Q: What does r2SCAN meta-GGA give for the (011) La4PdAu3 surface (Pmm2, #25) (outermost layer Au, subsurface Au and La and, on the other side, outermost layer La, subsurface La and Pd)?
A: The mean surface energy is 1.12 J/m² and the mean tensile surface stress averaged over directions is 0.4 N/m.

Q: What does r2SCAN meta-GGA give for the (001) LaIr2GaSi surface (P4/nmm, #129) (outermost layer Si, subsurface 2 Ir and, on the other side, outermost layer La, subsurface Ir)?
A: The mean surface energy is 1.55 J/m² and the mean tensile surface stress averaged over directions is 1.6 N/m.

Task: estimate the r2SCAN meta-GGA result for the (111) CaPd3P surface (Aea2, #41) (outermost layer P, subsurface Pd).
Answer: mean surface energy 1.19 J/m² and mean tensile surface stress averaged over directions 1.1 N/m

Q: What does r2SCAN meta-GGA give for the (101) SrPt2Ge2 surface (P4/nmm, #129) (outermost layer 2 Sr, subsurface PtGe and, on the other side, outermost layer PtGe, subsurface PtGe and PtGe)?
A: The mean surface energy is 1.02 J/m² and the mean tensile surface stress averaged over directions is 1.2 N/m.

Q: What does r2SCAN meta-GGA give for the (001) surface of BeZnGe2As4 (I-42m) (ending in half a plane of BeZn over 2 As)?
A: The mean surface energy is 0.99 J/m² and the mean tensile surface stress averaged over directions is 0.6 N/m.

Task: estimate the r2SCAN meta-GGA result for the (0001) surface of LaMgCu2 (P63/mmc) (ending in La over Cu and, on the other side, ending in Cu over Mg).
Answer: mean surface energy 0.92 J/m² and mean tensile surface stress averaged over directions 1.0 N/m

Task: estimate the r2SCAN meta-GGA result for the (011) Ca2AuZn surface (Amm2, #38) (outermost layer a half-occupied layer of Ca, subsurface Ca and Au and, on the other side, outermost layer a half-occupied layer of Ca, subsurface Zn).
Answer: mean surface energy 0.80 J/m² and mean tensile surface stress averaged over directions 0.5 N/m

Task: estimate the r2SCAN meta-GGA result for the (10-10) surface of 10H-SiC (P3m1) (ending in SiC (out of Si3C3) over Si3C3 and, on the other side, ending in Si2C2 (out of Si3C3) over Si4C4).
Answer: mean surface energy 3.47 J/m² and mean tensile surface stress averaged over directions -0.4 N/m
Experiment gives SiC (hexagonal, P63mc) a mean surface energy of 3 J/m².